Computed values

Within HSE06 on r2SCAN geometries, a Ga atom (bonded to 5 O at 1.83 to 2.11 Å) in low-density amorphous structure of InGaZnO4 at 5.53 grams per cubic centimetre (quenched structure 2, no defects) (remark: such values missed their lab check; a learned potential made the glass) is found to have a ⁷¹Ga quadrupole coupling constant (C_Q) of 22.1 MHz.